Crystal  Symmetry  Functional  Result
CuGaZrSe3  Cmcm  r²SCAN shifted to the HSE06 gap  refractive index for 589 nm light polarised parallel to the a-axis 4.50; nb(589 nm) 3.93; refractive index along the c axis at 589 nm 4.67
tetragonal Tl4SnS3  P4/ncc  r²SCAN+rVV10 shifted to the HSE06 gap  ordinary index no at 589 nm (E ⊥ c) 4.33; refractive index along the c axis at 589 nm 3.96
Ac4N2Te2S  C2/m  r²SCAN+rVV10 shifted to the HSE06 gap  refractive index along the c axis at 589 nm 2.84; refractive index at 589 nm normal to the bc plane 2.97; nb(589 nm) 3.07
SrMoON2  Pmc21  r²SCAN shifted to the HSE06 gap  refractive index for 589 nm light polarised parallel to the a-axis 4.70; nb(589 nm) 2.84; refractive index along the c axis at 589 nm 2.64
monoclinic Ag3MnF6  P2_1/c  r²SCAN+U shifted to the HSE06 gap  index of refraction at 7° to the a-axis for a wavelength of 589 nm 1.77; nb(589 nm) 1.86; index of refraction at 589 nm almost perpendicular to the ab-plane 1.86
triclinic PtGe3P2  P1  r²SCAN shifted to the HSE06 gap  index of refraction at 589 nm for light polarized 33° from the c-axis 4.32; index of refraction at 22° to the a-axis for a wavelength of 589 nm 4.83; principal refractive index at 589 nm (20° from b) 5.27
monoclinic Sr3CaV4O12  Cm  r²SCAN+U shifted to the HSE06 gap  index of refraction at 4° to the a-axis for a wavelength of 589 nm 3.30; index of refraction at 589 nm almost perpendicular to the ab-plane 3.58; nb(589 nm) 4.24
tetragonal Na2MnGeS4  I-4  r²SCAN shifted to the HSE06 gap  ordinary index no at 589 nm (E ⊥ c) 2.16; refractive index along the c axis at 589 nm 2.11
monoclinic LiNbO2F2  P2_1/c  r²SCAN shifted to the HSE06 gap  index of refraction at 11° to the a-axis for a wavelength of 589 nm 1.84; nb(589 nm) 1.91; index of refraction at 589 nm for light polarized 23° from the c-axis 2.05
monoclinic Rb2VI5  Cm  r²SCAN+U+rVV10 shifted to the HSE06 gap  nb(589 nm) 2.07; index of refraction at 11° to the a-axis for a wavelength of 589 nm 2.13; index of refraction at 589 nm for light polarized 51° from the c-axis 2.19
rhombohedral ZrSb(PO4)3  R3c  r²SCAN shifted to the HSE06 gap  ordinary index no at 589 nm (E ⊥ c) 1.66; refractive index along the c axis at 589 nm 1.65
rhombohedral Mn3Cr(PO4)6  R3  r²SCAN+U shifted to the HSE06 gap  ordinary index no at 589 nm (E ⊥ c) 1.41; refractive index along the c axis at 589 nm 1.50
monoclinic FrAuCl4  C2/c  r²SCAN+rVV10 shifted to the HSE06 gap  refractive index at 589 nm normal to the ab plane 1.83; nb(589 nm) 2.02; refractive index for 589 nm light polarised parallel to the a-axis 2.15
CsPt(HF2)F4  C2  r²SCAN shifted to the HSE06 gap  nb(589 nm) 1.54; index of refraction at 15° to the a-axis for a wavelength of 589 nm 1.56; index of refraction at 589 nm for light polarized 40° from the c-axis 1.60
orthorhombic Rb2Ni2PdS4  Fmmm  r²SCAN shifted to the HSE06 gap  refractive index for 589 nm light polarised parallel to the a-axis 2.66; nb(589 nm) 2.82; refractive index along the c axis at 589 nm 2.64
monoclinic BeH2Br2  C2/c  r²SCAN+rVV10 shifted to the HSE06 gap  index of refraction at 589 nm for light polarized 4° from the c-axis 1.75; refractive index at 589 nm nearly normal to the bc plane 1.78; nb(589 nm) 1.78